With OFR2, we obtain for Ba₂Pd₄As₃Bi (space group C222) an electronic density of states near the Fermi level (within about 0.4 eV) of 0.563 states/eV per atom.
Calculations on hafnium replacing zirconium (Hf_Zr) (6-fold site) in Zr₃Ge₂ (space group P4/mbm) (with 16.7% hafnium) with DFT-HSE06 yield an electronic density of states near the Fermi level (within about 0.4 eV) of 0.574 states/eV per atom.
With r²SCAN+rVV10, we obtain for vanadium replacing nickel in L10 NiFe (with 6.25% vanadium) (remark: doubtful) an electronic density of states near the Fermi level (within about 0.4 eV) of 0.646 states/eV per atom, an electron spin polarization in an energy window around E_F of -55.80 %, a net spin magnetisation per cell of 52.43 μ_B and a largest single-site spin moment (m_max) of 2.922 μ_B.
With DFT-HSE06, we obtain for a neutral vacancy on the carbon sublattice (V_C) (site 2 of 2) in Si₇C₃ (space group I4̄m2) (50-atom simulation cell) an electronic density of states near the Fermi level (within about 0.4 eV) of 0.080 states/eV per atom.
With DFT-r2SCAN, we obtain for Sr₂RhAuN (space group P4/mmm) an electronic density of states near the Fermi level (within about 0.4 eV) of 0.370 states/eV per atom.
With HSE12, we obtain for MgAg₅Zn (space group P4/mmm) an electronic density of states near the Fermi level (within about 0.4 eV) of 0.257 states/eV per atom.
With DFT-PBEsol, we obtain for a neutral yttrium antisite on the aluminum site (Y_Al) in Y₃FeAl₃Sn₂ (space group P6̄2m) (27-atom simulation cell) an electronic density of states near the Fermi level (within about 0.4 eV) of 0.493 states/eV per atom.
With r²SCAN+SOC, we obtain for a neutral vacancy on the gallium sublattice (V_Ga) in Pt₂AgGa (space group P4/mmm) (32-atom simulation cell) an electronic density of states near the Fermi level (within about 0.4 eV) of 0.282 states/eV per atom.
Calculations on Ba₃Ta₂O₇ (space group I4/mmm) with HISS yield an electronic density of states near the Fermi level (within about 0.4 eV) of 0.219 states/eV per atom.
Calculations on LaYCo2 (space group Amm2) with DFT-HSE06 yield an electronic density of states near the Fermi level (within about 0.4 eV) of 0.541 states/eV per atom.
With r²SCAN+D3(BJ)-ATM+SOC, we obtain for the neutral carbon interstitial (Cᵢ) in Ta₂MoAlN₂ (space group P4/nmm) (48-atom simulation cell) an electronic density of states near the Fermi level (within about 0.4 eV) of 0.315 states/eV per atom.
With DFT-r2SCAN, we obtain for a neutral vacancy on the germanium sublattice (v_Ge) in V₆WGe (space group Pm3̄) (32-atom simulation cell) an electronic density of states near the Fermi level (within about 0.4 eV) of 1.038 states/eV per atom.